formula, space group, case, functional, remark, result
monoclinic Ni₃Fe₅AlCr₃O₁₅N, Cm, transition: Curie, HSE06 fit to orders, -, "mean-field estimate of the Curie point from Jij fitted to HSE06 spin-configuration energies 721 K; paramagnetic Curie temperature θp by energy-mapping analysis with HSE06 -702 K; spin-wave bandwidth (HSE06, total-energy mapping) 134 meV"
rhombohedral Ti₈Si, R32, -, r2SCAN, -, max. atomic moment 0.63 Bohr magnetons; net magnetization 0.10 T; absolute value of the spin polarization at EF 8 %; ferromagnetic stabilization energy relative to the lowest competing magnetic order 28 meV per magnetic atom
monoclinic ZnP₄, P2₁/c, -, r2SCAN, -, density ρ 3.42 g cm⁻³; E_coh 3.16 eV/atom
rhombohedral Sr₂Ca₃O₅, R3̄m, -, r2SCAN, -, formation energy -3.1 eV/atom
orthorhombic Tl₃In₂O₅(OH)₅(111) surface, Pmn2₁, -, r²SCAN+rVV10, may be polar, surface formation energy 1.2 J m⁻²
rhombohedral MgAl₂TiO₆, R3̄, -, r2SCAN, -, calculated bandgap energy 2.7 eV
BaMo2O6, P-1, no spin, r2SCAN, -, cell volume per atom 15 Å^3/atom
orthorhombic Al₁₀Ge₂O₁₉, Cmc2₁, -, r2SCAN, -, shear modulus μ 77 GPa; Young modulus 200 GPa